Simulation summary

## Si⁰–Si²⁺–O migration pathway for sulfur at the interface of (001)-oriented silicon with SiO2 (model B, entry 45: Si–Si = 2.33 Å, Si–O–Si = 149°)
HSE results
formation energy with the atom's chemical potential taken in crystalline Si: -0.752 eV
ΔE of the hop: 2.46 eV
energy barrier for the hop: 2.70 eV